Computed values

| Formula | Case | Theory | Remark | Isotropic hyperfine interaction with the ²⁹Si nucleus [MHz] | ²⁹Si dipolar hyperfine coupling T (A∥ = a$_{iso}$ + 2T) [MHz] |
|---|---|---|---|---|---|
| silicon-I | Ca$_{\mathrm{i}}$ center, charge 0, spin 1, about C3v symmetry, nucleus: Si with 4 Si at 2.34 to 2.36 Å, 4.56 Å from the atom with the most spin, mean of 6 alike | r2SCAN on HSE06 geometries | probably depends on the cell's size; rough, as it's sensitive to the k-mesh; the isotropic part lacks core polarization | -16.0 | 0.11 |
| 4H-silicon carbide | (Al$_{\mathrm{Si}}$ + Cl$_{\mathrm{C}}$) complex, 4H polytype, charge +1, spin 1/2, on the hexagonal site of C and the hexagonal site of Si, about Cs symmetry, nucleus: Si with 4 C at 1.88 to 1.90 Å and 1 Si at 2.62 Å, 2.62 Å from the atom with the most spin, mean of 2 alike | DD-PBE0 on HSE06 geometries | the isotropic part lacks core polarization | -26.3 | -1.08 |